At the WC level, AlAgTeSe (space group I2_12_12_1, orthorhombic) (remark: doubtful: it includes the strain energy of another functional's geometry) shows an alloy formation enthalpy from the I-42d parent compounds AgAlTe2 and AgAlSe2 of 15.80 meV atom⁻¹.